DFT results

CuAu-ordered AlGaN2 (P-4m2), 1 + 1 superlattice | MACE-MPA-0 (machine-learned potential) | atomic volume: 11.2 Å^3/atom
TaNbTiCN2 (Pm), 1 + 1 superlattice | TPSS | near-Fermi-level density of states (DOS, window half-width ≈ 0.4 eV): 0.429 states/eV per atom
cubic perovskite cesium cadmium fluoride (Pm-3m) | GGA-PBEsol | atomic volume: 17.9 Å^3/atom
Al2In2SbAs2P (Pmm2), 1 + 1 superlattice | DFT-LDA (remark: doubtful: the gap is so narrow that the bands may be inverted) | directionally averaged hole effective mass (harmonic mean): 0.314 m_0
BP (boron phosphide), 2D slab, two layers, parallel, B over a hollow | HSE | theoretical Eg (direct): 1.135 eV
PtPdAs4 (P-1), 1 + 1 superlattice | GGA-PBEsol (remark: doubtful) | average high-frequency dielectric constant: 27.40 | n_avg (long-wavelength limit, mean over directions): 5.235
ZrS2 (zirconium disulfide), 2D slab, two layers, turned 180°, S over S | HSE | theoretical bandgap energy: 1.74 eV
Cd2ZnMgO4 (Pmma), 2 + 2 superlattice | GGA-PBEsol | atomic volume: 11.6 Å^3/atom